yttrium rhenium oxide Y2ReO5 (space group I4/m) | hybrid DFT (HSE06) | calculated minimum vertical gap between the valence and conduction bands: 2.04 eV | calculated SOC-corrected band gap: 1.90 eV
HgCd3As2Br2 (space group P2/m) | hybrid DFT (HSE06) | calculated minimum vertical gap between the valence and conduction bands: 1.62 eV
NaSbSe2 (space group R-3m) | hybrid DFT (HSE06) | calculated minimum vertical gap between the valence and conduction bands: 1.41 eV | calculated SOC-corrected band gap: 1.07 eV; vs experiment: NaSbSe2 (Fm-3m): band gap = 1.3 eV (298 K, approximate)
scandium zirconium oxide Sc4Zr3O12 (space group R3) | hybrid DFT (HSE06) | calculated minimum vertical gap between the valence and conduction bands: 5.80 eV | calculated SOC-corrected band gap: 5.72 eV
delafossite CuInO2 | hybrid DFT (HSE06) | calculated minimum vertical gap between the valence and conduction bands: 2.68 eV | calculated SOC-corrected band gap: 1.72 eV
AlReO4 (space group C2/m) | hybrid DFT (HSE06) | calculated minimum vertical gap between the valence and conduction bands: 1.06 eV
ordered Sn0.5Ge0.5Te (space group Cm) | hybrid DFT (HSE06) | calculated minimum vertical gap between the valence and conduction bands: 0.78 eV
NF3 (space group R-3) | hybrid DFT (HSE06) | calculated minimum vertical gap between the valence and conduction bands: 9.19 eV
LiScTi2O6 (space group R3) | hybrid DFT (HSE06) | calculated minimum vertical gap between the valence and conduction bands: 5.03 eV
silver platinum oxide Ag2PtO3 (space group C2/m) | hybrid DFT (HSE06) | calculated minimum vertical gap between the valence and conduction bands: 1.34 eV
In3TeS2Cl3 (space group Cmc21) | hybrid DFT (HSE06) | calculated minimum vertical gap between the valence and conduction bands: 2.87 eV
Mg8Se2S13 (space group R3) | hybrid DFT (HSE06) | calculated minimum vertical gap between the valence and conduction bands: 3.35 eV | theoretical density: 2.81 g/cm3 | formation energy with respect to competing phases: 87 meV/atom
cesium tin antimonide CsSnSb (space group Pnma) | hybrid DFT (HSE06) | calculated minimum vertical gap between the valence and conduction bands: 1.98 eV | calculated SOC-corrected band gap: 1.85 eV
zinc beryllium sulfide ZnBe2S3 (space group Fdd2) | hybrid DFT (HSE06) | calculated minimum vertical gap between the valence and conduction bands: 4.10 eV
Ag2MgSiTe4 (space group I-4) | hybrid DFT (HSE06) | calculated minimum vertical gap between the valence and conduction bands: 1.78 eV
charge-disproportionated CaFeO3 | hybrid DFT (HSE06) | calculated minimum vertical gap between the valence and conduction bands: 1.50 eV | theoretical density: 4.51 g/cm3 | formation energy with respect to competing phases: 73 meV/atom
copper mercury aluminum telluride CuHg2AlTe4 (space group I-42m) | hybrid DFT (HSE06) | calculated minimum vertical gap between the valence and conduction bands: 0.96 eV | theoretical density: 6.65 g/cm3
spinel ZnGa2O4 | hybrid DFT (HSE06) | calculated minimum vertical gap between the valence and conduction bands: 4.61 eV
yttrium nickel oxide Y2Ni2O7 (space group Fd-3m) | DFT (r2SCAN) | calculated minimum vertical gap between the valence and conduction bands: 1.06 eV
Al10As4S9 (space group P63) | hybrid DFT (HSE06) | calculated minimum vertical gap between the valence and conduction bands: 3.70 eV
lithium niobium oxide LiNbO2 (space group R3m) | hybrid DFT (HSE06) | calculated minimum vertical gap between the valence and conduction bands: 2.45 eV | calculated SOC-corrected band gap: 2.39 eV
osarsite (OsAsS) (space group P21/c) | hybrid DFT (HSE06) | calculated minimum vertical gap between the valence and conduction bands: 2.28 eV | calculated SOC-corrected band gap: 1.78 eV; vs experiment: optical gap = 1.3 eV (298 K, approximate value, diffuse reflectance)
(NO2)MoOF5 (space group Cm) | hybrid DFT (HSE06) | calculated minimum vertical gap between the valence and conduction bands: 5.29 eV
HgGa2S2 (space group P-6m2) | hybrid DFT (HSE06) | calculated minimum vertical gap between the valence and conduction bands: 1.81 eV
K10Cd4Si4S17 (space group R3c) | hybrid DFT (HSE06) | calculated minimum vertical gap between the valence and conduction bands: 3.67 eV
Tl2CuCdScTe4 (space group Cm) | hybrid DFT (HSE06) | calculated minimum vertical gap between the valence and conduction bands: 1.47 eV
Pt7I2Br12 (space group Cmce) | hybrid DFT (HSE06) | calculated minimum vertical gap between the valence and conduction bands: 0.66 eV | calculated SOC-corrected band gap: 0.62 eV
strontium tin selenide SrSnSe2 (space group R-3m) | hybrid DFT (HSE06) | calculated minimum vertical gap between the valence and conduction bands: 1.61 eV | calculated SOC-corrected band gap: 1.55 eV
lanthanum iodide LaI3 (space group R-3c) | hybrid DFT (HSE06) | calculated minimum vertical gap between the valence and conduction bands: 3.96 eV
niobium vanadium oxide Nb2V4O9 (space group P-3c1) | r2SCAN+U | calculated minimum vertical gap between the valence and conduction bands: 1.02 eV | calculated SOC-corrected band gap: 0.99 eV
MgBeSi2As4 (space group I-4) | hybrid DFT (HSE06) | calculated minimum vertical gap between the valence and conduction bands: 1.79 eV
cesium tantalum oxide CsTaO3 (space group Pbcm) | PBE0 | calculated minimum vertical gap between the valence and conduction bands: 6.60 eV | theoretical density: 5.53 g/cm3 | formation energy with respect to competing phases: 154 meV/atom